HSE06 run on SrSeO3 [P21/m] finished: minimum vertical separation between the two lowest conduction bands near the CBM (HSE06, up to 5 eV) = 0.52 eV
HSE06 run on Ga8O5(BO4)(BO3)3 [Cm] finished: minimum vertical separation between the two lowest conduction bands near the CBM (HSE06, up to 5 eV) = 1.86 eV
HSE06 run on Ba3Hf2O7 [I4/mmm] finished: minimum vertical separation between the two lowest conduction bands near the CBM (HSE06, up to 5 eV) = 0.03 eV
HSE06 run on Ga3AlP4 [I-42m], carriers: electrons finished: minimum vertical separation between the two lowest conduction bands near the CBM (HSE06, up to 5 eV) = 0.00 eV
HSE06 run on CaGaO(BO3) [Ccc2] finished: minimum vertical separation between the two lowest conduction bands near the CBM (HSE06, up to 5 eV) = 1.99 eV
HSE06 run on Zn2GeSiN4 [P2_1] finished: minimum vertical separation between the two lowest conduction bands near the CBM (HSE06, up to 5 eV) = 2.38 eV
HSE06 run on ZnBeGe2N4 [I-4] finished: minimum vertical separation between the two lowest conduction bands near the CBM (HSE06, up to 5 eV) = 0.68 eV
HSE06 run on GaAl7N8 [Cm] finished: minimum vertical separation between the two lowest conduction bands near the CBM (HSE06, up to 5 eV) = 0.91 eV
HSE06 run on rhenium tetraphosphide [P-1], carriers: electrons finished: minimum vertical separation between the two lowest conduction bands near the CBM (HSE06, up to 5 eV) = 0.93 eV
HSE06 run on SrSiN2 [P2_1/c] finished: minimum vertical separation between the two lowest conduction bands near the CBM (HSE06, up to 5 eV) = 0.58 eV
HSE06 run on zinc antimonate [P4_2/mnm] finished: minimum vertical separation between the two lowest conduction bands near the CBM (HSE06, up to 5 eV) = 2.48 eV
HSE06 run on BST 50/50 [P4/mmm] finished: minimum vertical separation between the two lowest conduction bands near the CBM (HSE06, up to 5 eV) = 0.00 eV
HSE06 run on Sr3AlSbO7 [I4mm] finished: minimum vertical separation between the two lowest conduction bands near the CBM (HSE06, up to 5 eV) = 2.46 eV
HSE06 run on pseudobrookite-type aluminium titanate finished: minimum vertical separation between the two lowest conduction bands near the CBM (HSE06, up to 5 eV) = 0.07 eV
HSE06 run on Sr3Sn2O7 [Cmcm] finished: minimum vertical separation between the two lowest conduction bands near the CBM (HSE06, up to 5 eV) = 1.77 eV
HSE06 run on Zn2TiO4 [P4322] finished: minimum vertical separation between the two lowest conduction bands near the CBM (HSE06, up to 5 eV) = 0.30 eV
HSE06 run on alumotantite (aluminium tantalate) finished: minimum vertical separation between the two lowest conduction bands near the CBM (HSE06, up to 5 eV) = 0.00 eV
HSE06 run on strontium tellurite [P2_1/c] finished: minimum vertical separation between the two lowest conduction bands near the CBM (HSE06, up to 5 eV) = 0.10 eV
HSE06 run on Zn2Al2O5 [R3m] finished: minimum vertical separation between the two lowest conduction bands near the CBM (HSE06, up to 5 eV) = 1.72 eV
HSE06 run on TiSnO4 [Cmmm] finished: minimum vertical separation between the two lowest conduction bands near the CBM (HSE06, up to 5 eV) = 1.17 eV
HSE06 run on InGa3N4 [Cm] finished: minimum vertical separation between the two lowest conduction bands near the CBM (HSE06, up to 5 eV) = 2.60 eV
HSE06 run on Tl2HgSnSe4 [I-42m], carriers: electrons finished: minimum vertical separation between the two lowest conduction bands near the CBM (HSE06, up to 5 eV) = 1.31 eV
HSE06 run on Zn2SiO4-III [Pnma] finished: minimum vertical separation between the two lowest conduction bands near the CBM (HSE06, up to 5 eV) = 1.68 eV
HSE06 run on zinc iodate [P2_1] finished: minimum vertical separation between the two lowest conduction bands near the CBM (HSE06, up to 5 eV) = 0.10 eV
HSE06 run on Sr3Zr2O7 [I4/mmm] finished: minimum vertical separation between the two lowest conduction bands near the CBM (HSE06, up to 5 eV) = 0.17 eV
HSE06 run on HfGeO4 [I41/a], carriers: electrons finished: minimum vertical separation between the two lowest conduction bands near the CBM (HSE06, up to 5 eV) = 0.61 eV
HSE06 run on PrVO4 [I41/amd] (remark: without spin-orbit coupling) finished: minimum vertical separation between the two lowest conduction bands near the CBM (HSE06, up to 5 eV) = 0.84 eV
HSE06 run on C2S [Fd-3m] finished: minimum vertical separation between the two lowest conduction bands near the CBM (HSE06, up to 5 eV) = 2.78 eV
HSE06 run on aragonite CaCO3 [Pnma] finished: minimum vertical separation between the two lowest conduction bands near the CBM (HSE06, up to 5 eV) = 0.65 eV